DFT results

| Formula | Theory | Remark | Result |
|---|---|---|---|
| InAs (100) with a ZrIr₂ overlayer | DFT-r2SCAN | - | γ_int 0.81 J/m2 |
| cubic HfO₂ (110)/Mo (110) interface | r²SCAN+rVV10 | this method missed its lab check | bulk static ε_r of the film material along the surface normal 31.9; ion-clamped dielectric constant of the film's bulk crystal perpendicular to the film plane 4.93 |
| cubic GeTe (110)/Ba₂NF (101̄4) heterointerface | r²SCAN+rVV10 with HSE06 band edges | - | valence band offset of GeTe with respect to Ba₂NF 1.18 eV; conduction band offset of GeTe with respect to Ba₂NF -0.38 eV |
| Si/amorphous Hf₀.₆Ta₀.₄O₁.₃₄N₀.₅₇ interface | r²SCAN with hybrid band edges | a learned potential made the glass; this method failed its lab check | electron barrier height 0.429 eV; hole barrier height 2.562 eV |